We ran r2SCAN shifted to the HSE06 gap on Sr3UO6 (space group P21/c) and found that its refractive index n (λ → ∞) is 1.90, its ε_∞ is 3.59, its RI at 589 nm is 1.93, its optical anisotropy Δn in the long-wavelength limit is 0.024, its birefringence at a wavelength of 589 nm is 0.025 and its constringence is 35. We ran r2SCAN on Ba2In2Ga (space group C2/m) and found that its interband imaginary permittivity ε″ at 0.5 eV is 29, its interband imaginary permittivity ε″ at 0.75 eV is 24, its interband imaginary permittivity ε″ at 1 eV is 21, its interband imaginary permittivity ε″ at 1.25 eV is 19, its interband imaginary permittivity ε″ at 1.5 eV is 19 and its interband imaginary permittivity ε″ at 2 eV is 12.